At the r2SCAN+D3(BJ) level, a two-dimensional crystal of Hf$_{3}$S$_{10}$V$_{2}$ (C2/m) (1 layer) shows a mean density of states in a window of roughly ±0.2 eV centred on E$_{F}$ of 0.335 states/eV per atom, a spin polarisation near the Fermi level of 91.87 % and a largest local magnetic moment (spin contribution) of 1.095 μ_B. According to hybrid DFT (HSE06), the Ag$_{5}$Cu(010) surface (Cm) (4.2 Å film) (remark: doubtful) has a mean density of states in a window of roughly ±0.2 eV centred on E$_{F}$ of 0.196 states/eV per atom. At the DFT (PBEsol) level, a slab cut parallel to the (100) plane of Ir$_{2}$Mg$_{2}$Sr (about 11 Å thick (on the ordered crystal's own axes), with Ru for the outermost Ir) shows a mean density of states in a window of roughly ±0.2 eV centred on E$_{F}$ of 0.705 states/eV per atom, a spin polarisation near the Fermi level of -17.22 % and a largest local magnetic moment (spin contribution) of 0.884 μ_B. At the DFT (PBEsol) level, the B2 LiTl(110) surface (7.2 Å film) shows a mean density of states in a window of roughly ±0.2 eV centred on E$_{F}$ of 0.466 states/eV per atom. At the hybrid DFT (HSE06) level, the FeTa$_{2}$V(110) surface (P4/mmm) (8.7 Å film) shows a mean density of states in a window of roughly ±0.2 eV centred on E$_{F}$ of 0.640 states/eV per atom, a spin polarisation near the Fermi level of -9.67 % and a largest local magnetic moment (spin contribution) of 2.275 μ_B. According to HSEsol, a slab cut parallel to the (001) plane of Ag$_{6}$Au$_{5}$Ga (about 12 Å thick ({110} on the underlying tetragonal axes), with Cd for the outermost Ag) has a mean density of states in a window of roughly ±0.2 eV centred on E$_{F}$ of 0.255 states/eV per atom. At the hybrid DFT (HSE06) level, the AsCaIn(110) surface (P4/nmm) (11.7 Å film) shows a mean density of states in a window of roughly ±0.2 eV centred on E$_{F}$ of 0.201 states/eV per atom. At the vdW-DF3-opt2 level, a (111) film of TaH2 (about 10 Å thick) (remark: doubtful: the average over energy may be far from the value at the Fermi level itself, and can even change the other way) shows a mean density of states in a window of roughly ±0.2 eV centred on E$_{F}$ of 0.453 states/eV per atom. At the rev-vdW-DF2 level, a two-dimensional crystal of MoNbSe$_{2}$Te$_{2}$ (Cm) (1 layer) shows a mean density of states in a window of roughly ±0.2 eV centred on E$_{F}$ of 0.844 states/eV per atom. According to DFT (PBEsol), the BaIr$_{2}$Sn$_{2}$(100) surface (I4/mmm) (4.4 Å film) has a mean density of states in a window of roughly ±0.2 eV centred on E$_{F}$ of 0.765 states/eV per atom. At the r2SCAN+rVV10 level, GaGeMg$_{4}$Pt$_{2}$ (P$\bar{6}$m2) shows a mean density of states in a window of roughly ±0.2 eV centred on E$_{F}$ of 0.148 states/eV per atom. According to hybrid DFT (HSE06), the CoNi$_{2}$Ru(11$\bar{2}$0) surface (P$\bar{6}$m2) (5.1 Å film) (remark: doubtful: the run may have ended in a false, metastable or unconverged electronic or spin state) has a mean density of states in a window of roughly ±0.2 eV centred on E$_{F}$ of 0.295 states/eV per atom, a spin polarisation near the Fermi level of 11.55 % and a largest local magnetic moment (spin contribution) of 2.152 μ_B. According to DFT (r2SCAN), the HfN$_{4}$TiZr$_{2}$(110) surface (P4mm) (4.5 Å film) has a mean density of states in a window of roughly ±0.2 eV centred on E$_{F}$ of 0.487 states/eV per atom. According to r2SCAN+rVV10, CuInMgTi (P4mm) has a mean density of states in a window of roughly ±0.2 eV centred on E$_{F}$ of 0.702 states/eV per atom and an average electron speed at the Fermi level of 3.007 10⁵ m/s. At the hybrid DFT (HSE06) level, MoRh$_{4}$ (I4/m) shows a mean density of states in a window of roughly ±0.2 eV centred on E$_{F}$ of 0.839 states/eV per atom. According to rVV10, a two-dimensional crystal of Hf$_{2}$S$_{5}$Te$_{3}$Zr$_{2}$ (Pm) (1 layer) has a mean density of states in a window of roughly ±0.2 eV centred on E$_{F}$ of 0.107 states/eV per atom.